DFT results

When C11H15N3OS [P-1, no. 2] is calculated with r2SCAN+rVV10, the number of electrons in occupied 2p states per C atom is 2.7, the occupied C 2p band center relative to the valence band maximum is -4.56 eV, the number of electrons in occupied 1s states per H atom is 0.7, the occupied H 1s band center relative to the valence band maximum is -4.63 eV, the number of electrons in occupied 2p states per O atom is 4.7 and the occupied O 2p band center relative to the valence band maximum is -3.25 eV.
We ran DFT (r2SCAN) on ScAu4In [C2/m, no. 12] and found that its Fermi-level DOS including spin-orbit effects is 0.33 per eV per atom.
We ran DFT (r2SCAN) on Cu2PdSnSe4 [I-42m] and found that its interband contribution to ε_2 at 0.5 eV is 23, its interband contribution to ε_2 at 0.75 eV is 24, its interband contribution to ε_2 at 1 eV is 13, its interband contribution to ε_2 at 1.25 eV is 6.6, its interband contribution to ε_2 at 1.5 eV is 7.8 and its interband contribution to ε_2 at 2 eV is 5.1.
When HgAl2GeI8 [C2/m] is calculated with r2SCAN+rVV10, the number of electrons in occupied 5p states per I atom is 5.2 and the occupied I 5p band center relative to the valence band maximum is -2.20 eV.
We ran DFT (r2SCAN) on MgAl [Cmcm, no. 63] and found that its bare conduction-electron plasma energy E_p is 8.57 eV, its smallest principal Drude plasma energy ħω_p is 8.04 eV, its energy of the lowest-lying plasmon is 13.29 eV, its −ε′/ε″ (633 nm) is 1.5, its solar absorptivity of the opaque material is 15 % and its visible transmittance T_vis at a film thickness of 10 nm is 14 %.
We ran DFT (r2SCAN) on Y3HgCd3Ga2 [P-62m] and found that its product of resistivity and electron mean free path along the least favourable axis is 38.5 ×10⁻¹⁶ Ω m².
We ran r2SCAN+rVV10 on Pd(NH3)2(NO2)2 [P-1, no. 2] and found that its splitting of the top two valence bands is 0.33 eV.
We ran r2SCAN + SOC on SrYGa [Pnma, no. 62] and found that its spin-splitting energy ΔE (VB) is 0.00 meV, its spin-splitting parameter α of the valence band is 0.00 eV Å, its CB spin splitting is 0.00 meV and its spin-splitting strength α in the conduction band is 0.00 eV Å.
We ran r2SCAN+rVV10 on GdAt3 [R-3, no. 148] and found that its Gd spin moment magnitude (with SOC) is 7.00 μB.
When Al2AmSi2O8 [P-3c1, no. 165] is calculated with DFT (r2SCAN), the valence band edge splitting ΔE_v between spin channels is 4.64 eV and the E_CBM(opposite spin) − E_CBM is 0.26 eV.
We ran r2SCAN+rVV10 on CsCe2S6 [Immm] and found that its net magnetic moment μ is 0.1 μB per atom.
We ran DFT (r2SCAN) on La6Fe13Sn [I4/mcm, no. 140] and found that its E_f is -0.1 eV atom⁻¹.
When TiV2Pt9 [P4/mmm, no. 123] is calculated with DFT (r2SCAN), the V spin moment magnitude (with SOC) is 1.73 μB and the total spin magnetic moment with spin-orbit coupling is 3.06 μB per formula unit.
We ran DFT (r2SCAN) on ordered CuTe0.5Se0.5 [R3m, no. 160] and found that its average net Bader charge per Cu atom is 0.35 e, its average net Bader charge per Te atom is -0.15 e and its average net Bader charge per Se atom is -0.55 e.
We ran r2SCAN+rVV10 on K2PbPuS4 [P2/m, no. 10] and found that its theoretical E_g is 0.4 eV.
When BiCuS3 [Pnma, no. 62] is calculated with DFT (r2SCAN), the number of electrons in occupied 6s states per Bi atom is 2.0, the occupied Bi 6s band center relative to the valence band maximum is -11.38 eV, the number of electrons in occupied 6p states per Bi atom is 2.2, the number of electrons in occupied 3d states per Cu atom is 9.7, the occupied Cu 3d band center relative to the valence band maximum is -2.47 eV and the number of electrons in occupied 3p states per S atom is 4.6.